According to DFT-PBEsol, substitution of Ti by Ta at the coherent interface formed by C54 TiSi2(001) and the O-terminated (0001) surface of α-quartz SiO2 (interfacial area of 0.59 nm² per solute, 1:1 surface-cell matching, rotated 0.1°, strains of -2.9% and -3.4% applied to SiO2, a the shortest and c the longest lattice axis) (remark: the same calculation in r2SCAN missed its lab check; an idealized interface, with no sites tried inside the SiO2; the conductor would break within itself first; the fracture surfaces are metastable; the bare oxygen-rich face may have a lower form) has a free-surface minus interface segregation energy per solute atom (Rice-Wang, negative = embrittling), with the solute on the TiSi2 fracture surface of -0.03 eV.
At the PBEsol ΔSCF on r2SCAN+rVV10 geometries level, a surface Al atom (bonded to F, H and 4 O; 1.8 Å below the adsorbate-free surface's top heavy atom) beside intact adsorbed SiHMe3 on a-Al2O3 (7.2 F/nm²) (surface coverage 0.90 nm⁻²) (remark: its lab check passed, but had no case like this; one small patch, and a learned potential made the glass; the surface is metastable, as it has a lower form) shows a binding energy offset of the aluminum 2p3/2 photoemission peak from the substrate's own peak of 0.40 eV.
At the PBEsol on r2SCAN geometries level, Pd migration by the vacancy mechanism in HfC in Fm-3m (on Hf's site, paired with a vacancy of Hf) (remark: not checked against measurements) shows a vacancy–solute binding energy, positive for attraction of 2.72 eV.
At the PBEsol on r2SCAN geometries level, a Sn_Al center in cubic ScAl in Pm-3m, No. 221 (chemical potentials bounded by the elemental phases or spontaneous vacancy formation, competing compounds not considered) (remark: not checked against measurements) shows a heat of solution of bulk tin at the Sc-rich limit of -0.92 eV and a heat of solution of bulk tin at the Al-rich limit of 0.01 eV.
At the harmonic transition-state theory on RPBE//rev-vdW-DF2 level, the reaction Ir(EtCp)(cod)* → Ir(cyclo[CCH2CH2CHCHCH2CH2CH])(EtCp)* + H* on Ir(111) precovered with 3.7 CO per nm² (1.61 nm² cell, cod: 1,5-cyclooctadiene) (remark: any barrier to entering the layer is left out; may be too fast, as any rise to the separated fragments isn't counted) shows a log10 of the reactive sticking probability at 300 °C, assuming no blocking by the layer of -18.3.
According to DFT-r2SCAN, ruthenium at the coincidence-lattice interface between Mo(110) and the N-terminated (000-1) face of wurtzite-structure AlN (substitutional at the Mo site under greatest compression, 0.84 nm² per solute, 6:5 supercell matching, rotation 19.5°, in-plane strain in AlN of 1.4% and -0.6%) (remark: not checked against measurements; an idealized interface, with no sites tried inside the AlN) has a segregation energy from substitutional solution in bulk molybdenum (negative when the solute is bound) of -0.34 eV.
At the PBEsol on r2SCAN geometries level, Y on Hf's site in amorphous Hf41Si11N48 (mean over sites) (remark: not checked against measurements; a learned potential made the glass; sites were chosen for an easy hop of the host's atom) shows a dopant–vacancy pair binding energy, adjacent Hf vacancy, positive if attractive of 0.22 eV, an activation barrier for a jump into an adjacent vacant Hf site of 1.33 eV and a ΔQ relative to Hf self-diffusion (ΔE_m − E_b, vacancy mechanism, E_b > 0 for attraction) of -0.66 eV.
At the rev-vdW-DF2 level, the dissociation of adsorbed MoO2Br2 into adsorbed MoO2Br and Br on Mo/Si-terminated tetragonal MoSi2(110) (remark: this method missed its lab check; it probably has a faster way to split) shows a forward activation barrier from the adsorbed reactant of 0.20 eV and an E_TS relative to the gas-phase reactant of -3.77 eV.
At the DFT-r2SCAN level, a Zr_i center in hafnon (hafnium orthosilicate) (lowest-energy state along the hop path) (remark: a rival form or path lies close; not checked against measurements) shows a lowest principal elastic dipole moment at charge +4 and E_F = E_v (positive sign: defect expands the lattice) of 18.0 eV, an elastic dipole tensor, middle principal component, q = +4, E_F at VBM, positive if the defect expands the lattice of 28.5 eV and a largest principal elastic dipole component, q = +4, Fermi level referenced to and set at the VBM (positive sign for lattice dilation) of 38.8 eV.
At the DFT-r2SCAN level, a C dangling bond (backed by three Si) with added SH near the interface of Al2O3 on 4H-SiC(0001) (1.1 Å into the 4H-SiC from interface 2, the C face, (000-1), of 4H-SiC against Al2O3) (remark: one site in one model; the site was built around H, so may be tight; a lower structure may be missing; the passivant also bonds to other atoms; a nearby site is lower; a lower state of another sort isn't counted; its depth differs with its charge; not checked against measurements) shows an E_b (positive if bound) relative to an isolated SH radical at fixed charge 0 of -0.20 eV, a binding energy (positive if bound) relative to a free SH radical (Fermi level at the VBM of 4H-SiC) of -0.20 eV and a binding energy (positive if bound) relative to a free SH radical (Fermi level at mid-gap of 4H-SiC) of -0.57 eV.
At the DFT-r2SCAN level, an O atom (bonded to 2 In and 1 Ga; 3.77 Å from the defect) at interstitial H (charge -1; as H on metal; nearest metals Zn at 1.7 Å, Ga at 1.8 Å, In at 2.6 Å, Ga at 3.0 Å and Zn at 3.0 Å) in amorphous In-Ga-Zn oxide (In:Ga:Zn = 2:1:3) (remark: such values missed their lab check; a learned potential made the glass; usually not the lowest form at this charge) shows an electric quadrupole coupling constant C_Q of the O-17 nucleus of 4.96 MHz and a η_Q of 0.05.
At the DD-r2SCAN level, the N_O–Nb_Hf complex in monoclinic hafnium dioxide (ground-state configuration in each charge state) (remark: the supercell may bias an open shell's anisotropy; not checked against measurements) shows a lowest principal elastic dipole moment at charge -1 and E_F = E_v (positive sign: defect expands the lattice) of -1.3 eV, an elastic dipole tensor, middle principal component, q = -1, E_F at VBM, positive if the defect expands the lattice of -0.7 eV and a largest principal elastic dipole component, q = -1, Fermi level referenced to and set at the VBM (positive sign for lattice dilation) of 5.3 eV.
According to PBEsol on HSE06 geometries, the La_Zr–N_O complex in zircon-type ZrSiO4 (charge +1, spin 1/2, about C1 symmetry, nucleus: O with 1 Si at 1.60 Å and 2 Zr at 2.12 to 2.50 Å, 2.28 Å from the atom with the most spin) (remark: a lower, rearranged state exists) has an a_iso(¹⁷O) of -20.3 MHz, an axial component of the ¹⁷O hyperfine tensor, (A∥ − A_iso)/2 of -21.2 MHz, an electric quadrupole interaction constant eQV_zz/h of O-17 of 3.36 MHz and a Voronoi atomic spin population ρ of 0.129 electrons.
At the r2SCAN on HSE06 geometries level, the Ga_Si–K_i complex in α-quartz silicon dioxide in P3_221, No. 154 (charge +1, spin 1/2, about C1 symmetry, nucleus: Si with 4 O at 1.60 to 1.62 Å, 3.53 Å from the atom with the most spin) (remark: HSE06, which gave the structure, may spread the hole too far; the isotropic part lacks core polarization) shows a ²⁹Si isotropic hyperfine coupling constant of 10.4 MHz and an anisotropic HF interaction constant b for ²⁹Si (defined by A∥ = a + 2b) of -0.35 MHz.
According to DFT (LDA), a bilayer of MoSiGeN4 (N-Si-N-Mo-N-Ge-N from the bottom) on MoSiGeN4 (N-Ge-N-Mo-N-Si-N from the bottom) in AbBcBbA BaAcAaB stacking (anion positions in capital letters, lowest atomic plane first) (remark: not checked against measurements) has an interlayer distance between facing atomic planes of 2.797 Å, an ω_shear (rigid layers) of 26.0 1/cm and a rigid-layer breathing mode frequency of 30.2 1/cm.
According to binary-encounter-Bethe (BEB) theory on Hartree-Fock orbitals with an ωB97M-V threshold, gaseous PFBr2 (name: dibromofluorophosphine) (remark: this method missed its lab check) has a maximum of the total ionization cross section σ_ion(E) for electron collisions of 11.2 Å².